We ran PBEsol on NbW2Mo4 in I4mm and found that its C33 is 484.9 GPa, its C44 is 109.5 GPa, its Poisson's ratio (Voigt–Reuss–Hill average) is 0.301, its longitudinal wave speed cL in a polycrystal is 5.918 km s⁻¹, its vt (polycrystal) is 3.156 km s⁻¹ and its elastic-constant Debye temperature TD is 419.1 K.
When SnNi2Se3 in P-3m1 is calculated with PBEsol, the C33 is 83.66 GPa, the C44 is 31.49 GPa, the Poisson's ratio (Voigt–Reuss–Hill average) is 0.317, the longitudinal wave speed cL in a polycrystal is 3.869 km s⁻¹, the vt (polycrystal) is 2.005 km s⁻¹ and the elastic-constant Debye temperature TD is 253.5 K.